{"compound": "Pt_6 on hydroxylated monoclinic HfO₂(1̄11), terminal OH density 2.3 nm⁻², bridging OH density 2.3 nm⁻²", "system": "lowest form found, unreacted with the surface", "method": "rev-vdW-DF2", "remark": "the same calculation in r2SCAN+rVV10 missed its lab check; rests on an intact structure that is metastable against reacting with the surface; the program warned about an electronic state", "binding energy per atom against free atoms (positive if bound) [eV]": 4.23}